| formula | space group | system | theory | remark | result | measured |
|---|---|---|---|---|---|---|
| LaAl2 | Fd-3m | on the lattice of ScAl2 | PW91 | without LO-TO splitting | highest phonon wavenumber at q = 0 (without LO–TO splitting) 460 1/cm | - |
| Nb2AsP | Imm2 | -0.75% biaxial strain in the (001) plane | LDA | - | cell parameter a 3.310 angstrom; b-axis length 3.352 angstrom; cell length c 11.46 angstrom; volumetric mass density 7.617 g cm⁻³; average nearest-neighbour interatomic distance 2.518 angstrom; distance from phosphorus to the closest atom in its first coordination shell 2.496 angstrom | - |
| TaWTe4 | - | atomically thin sheet, -0.75% biaxial strain in its plane | MACE-MPA-0 (machine-learned potential) | - | strain energy 1.249 meV per atom; mean in-plane 2D stress (positive = tensile) -0.711 N/m | - |
| HgZnSe2 | P-4m2 | - | PBE | - | formation energy -0.5 eV per atom | - |
| Al3InZn2O8 | Cm | -1% uniaxial strain along [100] | PBE | - | calculated E_gap 2.1 eV | - |
| InBN2 | Amm2 | - | rev-vdW-DF2 | - | formation energy -0.2 eV per atom | - |
| InScO3 | R32 | - | WC | - | average electron effective mass 0.35 m_0 | - |
| Ni2Co2GeSi3 | Pm | -2% uniaxial strain along [001] | PBE | - | density of states within about 0.2 eV of the Fermi energy 0.335 states/eV per atom | - |
| Nb3CrN4 | Imm2 | -0.5% biaxial strain in the (010) plane | r²SCAN | - | density of states at the Fermi level 0.344 states/eV per atom; strain energy 1.156 meV per atom; mean in-plane normal stress in the tension-positive convention -3.669 GPa | - |
| Heusler Rh2MnGe | - | - | AM05 | - | density of states within about 0.2 eV of the Fermi energy 0.528 states/eV per atom; mean carrier speed at the Fermi energy 3.677 10⁵ m/s; spin polarization ratio near the Fermi energy 8.26 %; largest on-site spin moment 3.781 μ_B | - |
| Al2Ga3In3N8 | Cm | -3% biaxial strain in the (100) plane | PET-MAD-S 1.6 (machine-learned potential) | - | atomic volume 12 A^3/atom | - |
| cubic barium tin oxide | - | -1% uniaxial strain along [001] | GLLB-SC | - | average electron effective mass 0.23 m_0 | BaSnO3 (Pm-3m): electron mass 0.4 m_e (film, 298 K, from thermopower versus carrier density, La-doped, thermopower modulation) |
| Pb5Sn5S6Te4 | Cm | +2.4% biaxial strain in the (100) plane | PET-OMAD-S (machine-learned potential) | - | atomic volume 29 A^3/atom | - |
| AlInSc2N4 | Cm | at 5 GPa | PBEsol0 | - | calculated E_g^dir 3.352 eV | - |
| Si2GeO6 | C222 | +2% biaxial strain in the (001) plane | PBEsol | - | average electron effective mass 0.53 m_0 | - |
| GaNi4V | P6_3mc | - | PBE | - | atomic volume 12 A^3/atom | - |
| CoNiCu | I4mm | +1% uniaxial strain along [110], other dimensions held | PBEsol | - | calculated E_gap 0.0 eV | - |
| Mo2S3Se | Pmm2 | - | HSE06 | - | calculated E_g^dir 1.698 eV | - |
| Ga2InScO6 | P3m1 | - | PBEsol | - | cell parameter a 3.315 angstrom; cell length c 12.16 angstrom; volumetric mass density 5.673 g cm⁻³; average nearest-neighbour interatomic distance 2.015 angstrom; distance from indium to the closest atom in its first coordination shell 2.189 angstrom; largest In–ligand distance in the first coordination shell 2.199 angstrom | - |
| NaCsH2 | R-3m | - | revTPSS | - | average electron effective mass 0.52 m_0 | - |
| Bi2ScSbTe6 | R3m | - | r2SCAN+rVV10 | - | calculated E_gap 0.6 eV | - |
| Fe3CoPdNi | Amm2 | +1.5% uniaxial strain along [001] | PBE | - | density of states within about 0.2 eV of the Fermi energy 0.821 states/eV per atom; spin polarization ratio near the Fermi energy -65.41 %; largest on-site spin moment 2.772 μ_B | - |
| cubic strontium cobaltite | - | -2% biaxial strain in the (001) plane | PBEsol | - | volumetric mass density 6.088 g cm⁻³; average nearest-neighbour interatomic distance 2.021 angstrom; distance from oxygen to the closest atom in its first coordination shell 1.851 angstrom; largest O–ligand distance in the first coordination shell 1.937 angstrom; lattice strain Δd/d_0 of the (001) planes 2.590 % | unstrained SrCoO3 (perovskite, Pm-3m): density 5.605 g/cm³ (from unit-cell volume) |
| SnSb2Se2Te2 | - | atomically thin sheet, +1.6% uniaxial strain along a shortest lattice vector | rSCAN | doubtful | electron affinity χ 4.4 eV | - |